Computed values

Pb at the Al position (next to 8 Al and 4 Mg) in Al3Mg (Cmmm) (1 in 24) was studied in DFT-r2SCAN, where its average DOS within approximately ±0.4 eV of the Fermi level equals 0.331 states/eV per atom.
Ta5ZrC6 (P-3m1) was studied in DFT-r2SCAN, where its a-axis lattice constant equals 3.180 Å and its unit-cell edge length c equals 15.60 Å.